Calculated properties

Task: estimate the LDA result for neutral Sb on the Lu site in tetragonal LuSb2O4Cl (P4/mmm, No. 123) (32-atom supercell, referenced to the pure elements) (remark: doubtful: it includes the strain energy of another functional's geometry).
Answer: defect formation enthalpy ΔH_f 6.92 eV

Task: estimate the HSE result for a neutral Ge vacancy defect (VGe) in tetragonal ScGeSe (P4/nmm) (24-atom host supercell, chemical potentials taken from the elemental phases) (remark: doubtful: it includes the strain energy of another functional's geometry).
Answer: defect formation enthalpy ΔH_f 0.76 eV

Q: What does HSE give for a neutral La vacancy defect (VLa) in tetragonal LaPtAlSi2 (I4mm) (45-atom host supercell, chemical potentials taken from the elemental phases) (remark: doubtful: it includes the strain energy of another functional's geometry)?
A: The defect formation enthalpy ΔH_f is 4.27 eV.

Task: estimate the PET-OMat-S (machine-learned potential) result for a neutral Ir vacancy defect (VIr) in orthorhombic SrIr2B2 (Fddd) (30-atom host supercell, chemical potentials taken from the elemental phases).
Answer: defect formation enthalpy ΔH_f 2.64 eV

Task: estimate the r²SCAN result for a neutral Ru-on-Mo antisite (RuMo) in tetragonal MoRu4Al3 (I4/mmm) (32-atom host supercell, chemical potentials taken from the elemental phases).
Answer: defect formation enthalpy ΔH_f 1.64 eV

Task: estimate the r2SCAN+SOC result for a neutral Se-on-Cd antisite (SeCd) (site 5 of 6) in monoclinic Cd8Se7Te (Pm) (32-atom host supercell, chemical potentials taken from the elemental phases) (remark: doubtful: it includes the strain energy of another functional's geometry).
Answer: defect formation enthalpy ΔH_f 3.12 eV

Task: estimate the AM05 result for a neutral Mg-on-P antisite (MgP) in tetragonal BaMg2P2 (I4/mmm) (45-atom host supercell, chemical potentials taken from the elemental phases) (remark: doubtful: it includes the strain energy of another functional's geometry).
Answer: defect formation enthalpy ΔH_f 3.66 eV

Task: estimate the AM05 result for a neutral native Sb interstitial (Sb_i) in orthorhombic Al5P3Sb2 (Imm2) (50-atom host supercell, chemical potentials taken from the elemental phases) (remark: doubtful: it includes the strain energy of another functional's geometry).
Answer: defect formation enthalpy ΔH_f 3.37 eV

Q: What does SevenNet-0 (machine-learned potential) give for a neutral Hf vacancy in Sc2HfSiO7 (Cm) (44-atom cell, from the pure elements)?
A: The defect formation enthalpy ΔH_f is 16.02 eV.

Q: What does GGA-PBEsol give for a neutral Se vacancy defect (VSe) (3-fold site) in a sheet of Mg2Al2S2Se3 (36-atom host supercell, chemical potentials taken from the elemental phases)?
A: The defect formation enthalpy ΔH_f is 3.77 eV.

Q: What does r2SCAN+rVV10 give for a neutral Cu vacancy defect (VCu) in hexagonal NiCu (P6_3/mmc) (Cu-rich limit, 36-atom supercell) (remark: doubtful: it includes the strain energy of another functional's geometry)?
A: The defect formation enthalpy ΔH_f is 1.47 eV.

Task: estimate the LDA result for a neutral Ba vacancy in Ba2AgAuAs2 (P-6m2) (24-atom cell, from the pure elements) (remark: doubtful: it includes the strain energy of another functional's geometry).
Answer: defect formation enthalpy ΔH_f 4.47 eV

Task: estimate the LDA result for neutral Ag in an interstitial position (Ag_i) in rhombohedral InGaZnO4 (R3m) (28-atom host supercell, chemical potentials taken from the elemental phases) (remark: doubtful: it includes the strain energy of another functional's geometry).
Answer: defect formation enthalpy ΔH_f 4.17 eV

Q: What does HSE give for a neutral Ag-on-In antisite (AgIn) in orthorhombic Ag6InSb (Pmm2) (32-atom host supercell, chemical potentials taken from the elemental phases) (remark: doubtful: it includes the strain energy of another functional's geometry)?
A: The defect formation enthalpy ΔH_f is 0.32 eV.

Q: What does MACE-MPA-0 (machine-learned potential) give for a neutral Pd-on-Hf antisite in HfFe4Pd (F-43m) (24-atom cell, from the pure elements)?
A: The defect formation enthalpy ΔH_f is 1.71 eV.

Q: What does OFR2 give for a neutral Al-on-Mg antisite (next to 1 Al, 3 Mg and 12 Zn) in Mg3Zn8Al (Cm) (36-atom cell, from the pure elements) (remark: doubtful: it includes the strain energy of another functional's geometry)?
A: The defect formation enthalpy ΔH_f is 0.73 eV.

Task: estimate the r²SCAN result for a neutral Hf vacancy defect (VHf) in tetragonal Hf2Pt9Ga (P4/mmm) (24-atom host supercell, chemical potentials taken from the elemental phases).
Answer: defect formation enthalpy ΔH_f 5.59 eV

Q: What does PET-OMat-S (machine-learned potential) give for a neutral Zn vacancy defect (VZn) in hexagonal CaCu2Zn3 (P6/mmm) (36-atom host supercell, chemical potentials taken from the elemental phases)?
A: The defect formation enthalpy ΔH_f is 1.05 eV.

Task: estimate the GGA-PBEsol result for a neutral Ir-on-Ti antisite (IrTi) in orthorhombic TiTaIr2Co4 (Pmm2) (32-atom host supercell, chemical potentials taken from the elemental phases).
Answer: defect formation enthalpy ΔH_f 2.64 eV

Task: estimate the r²SCAN result for a neutral Mo vacancy (site 2 of 5) in WMo14Al (P4/mmm) (32-atom cell, from the pure elements).
Answer: defect formation enthalpy ΔH_f 3.56 eV

Task: estimate the r2SCAN+SOC result for a neutral Ag-on-Au antisite in Au2AgZn (P4/mmm) (32-atom cell, from the pure elements) (remark: doubtful: it includes the strain energy of another functional's geometry).
Answer: defect formation enthalpy ΔH_f 0.19 eV

Q: What does HSE give for a neutral Se vacancy (site 2 of 6) in Na2In2GeSe6 (Cc) (44-atom cell, from the pure elements)?
A: The defect formation enthalpy ΔH_f is 1.31 eV.

Task: estimate the SOGGA11 result for a neutral Sc vacancy defect (VSc) (next to 2 As, 1 Ge and 3 Te) in monoclinic Sc4GeAsTe2 (P2/m) (32-atom host supercell, chemical potentials taken from the elemental phases) (remark: doubtful: it includes the strain energy of another functional's geometry).
Answer: defect formation enthalpy ΔH_f 3.61 eV

Task: estimate the r2SCAN+rVV10 result for a neutral Ag vacancy defect (VAg) in tetragonal LaAgOSe (P4/nmm) (32-atom host supercell, chemical potentials taken from the elemental phases).
Answer: defect formation enthalpy ΔH_f 0.80 eV

Q: What does GGA-PBEsol give for a neutral C vacancy defect (VC) in hexagonal Zr3C2S (P6_3/mmc) (48-atom host supercell, chemical potentials taken from the elemental phases)?
A: The defect formation enthalpy ΔH_f is 2.37 eV.

Task: estimate the PET-OMat-S+D3(BJ) (machine-learned potential) result for a neutral K vacancy defect (VK) (site 1 of 2) in hexagonal KSe (P-62m) (K-rich limit, 36-atom supercell).
Answer: defect formation enthalpy ΔH_f 2.70 eV

Task: estimate the GGA-PBEsol result for a neutral Sc vacancy defect (VSc) (next to 3 Ga and 4 Si) in orthorhombic Sc4Ga3Si (Pmm2) (32-atom host supercell, chemical potentials taken from the elemental phases).
Answer: defect formation enthalpy ΔH_f 3.65 eV

Task: estimate the PET-OMat-S (machine-learned potential) result for a neutral N vacancy (4-fold site) in RbCaH6N3 (C2/c) (44-atom cell, from the pure elements) (remark: doubtful: it relaxed to a cell whose proportions differ from the given one's by over 8%).
Answer: defect formation enthalpy ΔH_f 1.57 eV

Q: What does r²SCAN give for neutral H in an interstitial position (H_i) in rhombohedral MgIrZn2O6 (R3) (40-atom host supercell, chemical potentials taken from the elemental phases)?
A: The defect formation enthalpy ΔH_f is -1.22 eV.

Task: estimate the SCAN result for a neutral Ti-on-Pt antisite (TiPt) in cubic TiTcPtAl (F-43m) (32-atom host supercell, chemical potentials taken from the elemental phases).
Answer: defect formation enthalpy ΔH_f 3.05 eV

Q: What does r²SCAN give for a neutral Ag-on-As antisite (AgAs) (4-fold site) in tetragonal Ba2Ag4BiAs3 (P-4m2) (30-atom host supercell, chemical potentials taken from the elemental phases) (remark: doubtful)?
A: The defect formation enthalpy ΔH_f is 0.17 eV.

Task: estimate the OFR2 result for a neutral Pt vacancy defect (VPt) (next to 12 Pt) in cubic IrPt7 (Fm-3m) (Pt-rich limit, 32-atom supercell) (remark: doubtful: it includes the strain energy of another functional's geometry).
Answer: defect formation enthalpy ΔH_f 0.59 eV